{"formula": "monoclinic Y4CoPd", "sg": "No. 15", "xc": "r2SCAN meta-GGA", "N(E) within ~0.4 eV of E_F [states/eV per atom]": 1.042}
{"formula": "monoclinic Ba2GaTe4", "sg": "No. 11", "xc": "DFT (PBEsol)", "remark": "doubtful: the k-mesh, or the interpolation on it, may be too coarse", "N(E) within ~0.4 eV of E_F [states/eV per atom]": 0.030}
{"formula": "tetragonal Y2Sc2Ge2N", "sg": "No. 139", "case": "neutral carbon interstitial defect, simulation box of 35 atoms", "xc": "r2SCAN+SOC", "N(E) within ~0.4 eV of E_F [states/eV per atom]": 0.477}
{"formula": "A15 Nb3Pt", "sg": "Pm-3n", "case": "Sr substituting for Nb, 1 in 24", "xc": "DFT (PBEsol)", "N(E) within ~0.4 eV of E_F [states/eV per atom]": 0.989}
{"formula": "monoclinic Ta3MoN4", "sg": "No. 10", "case": "carbon-on-nitrogen substitution (next to 1 Mo and 5 Ta), substituted fraction x = 1/16", "xc": "MS-PBEl", "N(E) within ~0.4 eV of E_F [states/eV per atom]": 0.322}
{"formula": "Sr2Zn7Al", "sg": "P-4m2", "case": "neutral Zn vacancy (site 4 of 5), 30-atom cell", "xc": "DFT-LDA", "N(E) within ~0.4 eV of E_F [states/eV per atom]": 0.489}
{"formula": "monoclinic Ca2AgGa5", "sg": "No. 11", "case": "neutral silver vacancy, simulation box of 32 atoms", "xc": "r2SCAN meta-GGA", "N(E) within ~0.4 eV of E_F [states/eV per atom]": 0.306}
{"formula": "orthorhombic PdZn5", "sg": "No. 38", "xc": "r2SCAN meta-GGA", "N(E) within ~0.4 eV of E_F [states/eV per atom]": 0.246}